DFT results

When the bond-breaking step that turns adsorbed CH3CNHCH into adsorbed CH3CNCH plus hydrogen adatom on Co/Si-terminated CoSi2(110) is calculated with rev-vdW-DF2, the breaking N-H bond distance at the TS is 1.50 angstrom, the ν‡ (magnitude of the imaginary frequency, fixed slab) is 1208 cm⁻¹, the q_ads(TS), net Bader charge is -1.67 e and the ZPE correction to Ea,fwd is -0.27 eV.

We ran rev-vdW-DF2 on the reaction CH3NH2* → CH3NH* + H* on Mo/Si-terminated tetragonal MoSi2(110) and found that its breaking N-H bond distance at the TS is 1.59 angstrom, its ν‡ (magnitude of the imaginary frequency, fixed slab) is 1000 cm⁻¹, its q_ads(TS), net Bader charge is -0.48 e and its ZPE correction to Ea,fwd is -0.25 eV.

We ran rev-vdW-DF2 on the elementary step NH3(ads) + F(ads) → NH2(ads) + HF(ads) on θ-CuAl2(101) (Al/Cu termination) and found that its breaking N-H bond distance at the TS is 1.83 angstrom, its d(H–F) at the transition state for the incipient bond is 0.97 angstrom, its ν‡ (magnitude of the imaginary frequency, fixed slab) is 61 cm⁻¹, its q_ads(TS), net Bader charge is -0.82 e and its ZPE correction to Ea,fwd is -0.07 eV.

When the reaction HfCp2(NH)Cl* → HfCp2NCl* + H* on Hf/N-terminated HfN(100) is calculated with rev-vdW-DF2 (remark: the barrier may be too low, as DFT didn't follow the whole path; the barrier may be far too high, as the path may not begin at the reactant's lowest pose), the breaking N-H bond distance at the TS is 1.42 angstrom, the ν‡ (magnitude of the imaginary frequency, fixed slab) is 675 cm⁻¹, the q_ads(TS), net Bader charge is -0.91 e and the ZPE correction to Ea,fwd is -0.05 eV.

We ran rev-vdW-DF2 on the dissociation of adsorbed NH2N into adsorbed NHN and H on Ir(100) and found that its breaking N-H bond distance at the TS is 1.43 angstrom, its ν‡ (magnitude of the imaginary frequency, fixed slab) is 1099 cm⁻¹, its q_ads(TS), net Bader charge is -0.31 e and its ZPE correction to Ea,fwd is -0.19 eV.